DFT results

Crystal	Space group	Case	Method	Remark	Result
Ta2CrFe3	R-3m, no. 166	-	r2SCAN	-	electronic density of states near the Fermi level (within about 0.4 eV) 0.797 states/eV per atom; near-E_F spin polarization 31.69 %; maximum local spin moment 2.287 Bohr magnetons
Pd13Te3	Fd-3m	-	HSE06	-	electronic density of states near the Fermi level (within about 0.4 eV) 0.437 states/eV per atom
Zr6Sn2O	P4/mnc, no. 128	neutral vacant tin site (Va(Sn)), cell size N_atoms = 36	r2SCAN	-	electronic density of states near the Fermi level (within about 0.4 eV) 0.753 states/eV per atom
In4Sb3Se	I-42m, no. 121	-	PBEsol	-	electronic density of states near the Fermi level (within about 0.4 eV) 0.300 states/eV per atom
Hf2Pt2ZnCd	P-1, no. 2	-	mBEEF	-	electronic density of states near the Fermi level (within about 0.4 eV) 0.391 states/eV per atom
UAsS	P4/nmm	neutral S vacancy, 24-atom cell	PBEsol	-	electronic density of states near the Fermi level (within about 0.4 eV) 1.765 states/eV per atom; near-E_F spin polarization 66.75 %; total spin moment m_s of the cell 18.71 Bohr magnetons; maximum local spin moment 1.981 Bohr magnetons
YbIr2	Fd-3m	neutral Yb-on-Ir antisite, 24-atom cell	PBEsol	-	electronic density of states near the Fermi level (within about 0.4 eV) 0.698 states/eV per atom
Zr2Al2Si2C5	R-3m, no. 166	neutral aluminum-on-zirconium antisite (Al(Zr)), cell size N_atoms = 33	LDA	-	electronic density of states near the Fermi level (within about 0.4 eV) 0.109 states/eV per atom
B2 PdIn	-	rhodium-for-indium substitution (Rh(In)), 25% Rh doping	r2SCAN	-	electronic density of states near the Fermi level (within about 0.4 eV) 0.616 states/eV per atom
L12 Au3Cu	-	rhodium-for-copper substitution (Rh(Cu)), on 1 of 8 sublattice sites	r2SCAN	-	electronic density of states near the Fermi level (within about 0.4 eV) 0.329 states/eV per atom
W	Im-3m	Pb substituting for W, 1 in 54	PBEsol	doubtful	electronic density of states near the Fermi level (within about 0.4 eV) 0.534 states/eV per atom
MgLa2CBi	P4/mmm, no. 123	cadmium-for-magnesium substitution (Cd(Mg)), on 1 of 6 sublattice sites	HSE06	-	electronic density of states near the Fermi level (within about 0.4 eV) 0.354 states/eV per atom
Zr3Pd4P4	Immm, no. 71	selenium-for-phosphorus substitution (Se(P)) (8-fold site), on 1 of 12 sublattice sites	r2SCAN	-	electronic density of states near the Fermi level (within about 0.4 eV) 0.373 states/eV per atom
Nb2W2Ge3Si5	Pmm2	neutral Nb vacancy (next to 2 Ge and 8 Si), 24-atom cell	PBEsol	-	electronic density of states near the Fermi level (within about 0.4 eV) 0.311 states/eV per atom
Ta2Nb3C2N3	P3m1	Se substituting for C (next to 6 Ta), 1 in 8	r²SCAN+SOC	-	electronic density of states near the Fermi level (within about 0.4 eV) 0.389 states/eV per atom
Zr5Si3	Fmmm, no. 69	-	r2SCAN	-	electronic density of states near the Fermi level (within about 0.4 eV) 0.888 states/eV per atom